Computed values

* c-indium sesquioxide, Mo substitutional on In (Mo(In)), C2-symmetric In site, q = +2, 1 unpaired electron(s), no free-carrier scattering, 1×10²⁰ cm⁻³: HSE06 (partly with r²SCAN force constants) + T-matrix and Boltzmann transport (remark: the same calculation in r2SCAN missed its lab check on dopants that give free carriers; leaves out scattering by the defect's spin or reorientation) phonon thermal conductivity at 300 K with the defect's mass mismatch but unchanged force constants 12.7 W/m·K
* wurtzite AlN (P63mc), Zr on Al's site next to a vacancy of N, charge 0, spin 1, about Cs symmetry, nucleus: N with 4 Al at 1.88 to 1.92 Å, 3.64 Å from the atom with the most spin, mean of 2 alike: DD-PBE0 on HSE06 geometries ¹⁴N Fermi contact hyperfine constant 8.22 MHz, ¹⁴N dipolar HFCC A_dip (A∥ = A_iso + 2A_dip) 1.10 MHz, ¹⁴N nuclear quadrupole coupling constant 0.17 MHz, site spin magnetisation (Voronoi-cell integration) 0.047 electrons
* α-cristobalite SiO2(101) with 4.9 single silanols per nm², band of the Si-O stretch of OH bonded to Si (mixed with the motion of the slab's own bonds; the lower in wavenumber of 2 such; one mode per cell) at the reacting site after the step O-H* + SiH3(NiPr2) → O-SiH3* + HNiPr2, 1.6 nm² cell: r²SCAN+rVV10 (remark: the product may have lower forms) average length of the bonds undergoing the stretching vibration 1.629 Å, longitudinal Cartesian force constant between the bonded atoms 26.5 eV/Å², assigned motion's contribution to the vibrational band 74 %
* Ru (P63/mmc), randomly placed Nb atoms on Ru sites, 3.1 per 100 lattice sites: DFT-PBEsol RMS atomic displacement from lattice sites 0.03 Å, largest principal strain against the perfect crystal at equal volume, in any cell, uncertain by up to 2 points 0.1 %